First-principles data

Within r2SCAN on r2SCAN+rVV10 geometries, intact adsorbed Pt(MeCp)Me3 on bare Rh(111) (coverage 1.01 per nm²) (remark: partly dissociated, with a bond stretched by over 18%) is found to have a Φ_(surface+adsorbate) of 4.22 eV. The adsorbed product of the step B2H6 → H* + B2H5* (B2H6 dissociates at its B-H bond) on bare TiN(100) surface (at a coverage of 0.86/nm²) was studied in r2SCAN on r2SCAN+rVV10 geometries (remark: the product may have lower forms), where its Φ_(surface+adsorbate) equals 3.71 eV. Intact adsorbed SiH2I2 on clean Co(0001) (at a coverage of 1.19/nm²) was studied in r2SCAN on r2SCAN+rVV10 geometries (remark: at best metastable, as a reacted form is lower), where its Φ_(surface+adsorbate) equals 3.60 eV. Within r2SCAN on r2SCAN+rVV10 geometries, reacted AlMe2Cl (split into C2H5Al (on Ta), H (on Ta) and Cl (on Ta)) on clean Ta(110) (at a coverage of 0.81/nm²) (remark: other products may be lower) is found to have a Φ_(surface+adsorbate) of 4.45 eV.